{"formula": "dimer-reconstructed Si(100)-(2×1) surface with each dimer atom capped by one Cl", "case": "etch step (*Ge)2(*GeCl)SiCl + HCl(g) → (*Ge)2SiCl2 + *GeHCl (HCl breaking the Si-Ge dimer bond; Ge in place of three of the site's Si neighbours), surface unit cell of 1.18 nm²", "xc": "transition-state theory on rev-vdW-DF2//r2SCAN+rVV10", "remark": "r2SCAN+rVV10 missed its lab check on barriers", "log10 of the rate in s⁻¹ at which a free site reacts over the barrier with the gas at 1 Torr, 25 °C": -21.6, "log10 of the rate in s⁻¹ at which a free site reacts over the barrier with the gas at 1 Torr, 250 °C": -11.2, "log10 of the rate in s⁻¹ at which a free site reacts over the barrier with the gas at 1 Torr, 600 °C": -5.6, "log10 of the kinetic constant in s⁻¹ for the adsorbed molecule passing over the barrier at 25 °C": -14.9, "log10 of the kinetic constant in s⁻¹ for the adsorbed molecule passing over the barrier at 250 °C": -3.7}
{"formula": "amorphous SiO2 slab with an areal density of 4.1 OH per nm²", "case": "etch step (*O)SiF3 + HF(g) → *OH + SiF4(g) (HF breaking the last Si-O back bond, with a neighbouring group of the surface as the proton's relay; once the site has reacted with 2 HF), Si site with initial d(Si–F) = 1.56, 1.57, 1.57 Å and d(Si–O) = 1.60 Å, 1.45 nm² supercell", "xc": "transition-state theory on ωB97M-V//r2SCAN+rVV10", "remark": "r2SCAN+rVV10 missed its lab check on barriers; a lower path may exist; one patch of a glass that a learned potential made; one site of one small amorphous model; the surface is metastable, as it has a lower form", "log10 of the rate in s⁻¹ at which a free site reacts over the barrier with the gas at 1 Torr, 25 °C": -3.7, "log10 of the rate in s⁻¹ at which a free site reacts over the barrier with the gas at 1 Torr, 250 °C": -1.6, "log10 of the rate in s⁻¹ at which a free site reacts over the barrier with the gas at 1 Torr, 600 °C": -0.4, "log10 of the kinetic constant in s⁻¹ for the adsorbed molecule passing over the barrier at 25 °C": -2.8, "log10 of the kinetic constant in s⁻¹ for the adsorbed molecule passing over the barrier at 250 °C": 3.3, "log10 of the kinetic constant in s⁻¹ for the adsorbed molecule passing over the barrier at 600 °C": 6.4}